compound, system, theory, remark, energy of the heaped or upright form less the flat-lying form [eV]
adsorbed gold cluster of 2 atoms on clean RuO₂(110), unreacted with the surface, GGA-PBEsol, the same calculation in r2SCAN+rVV10 missed its lab check; the slab's magnetism may be an artefact, 1.42